{"compound": "monoclinic TaNbO5", "space_group": "P2/m", "system": "under biaxial strain of +2.25% in the (001) plane, other dimensions fixed", "method": "DFT (PBEsol)", "theoretical band gap [eV]": 2.23}
{"compound": "B1 cesium fluoride", "method": "DFT-LDA", "theoretical band gap [eV]": 5.19, "lab value": "band gap = 9.9 eV (rocksalt)"}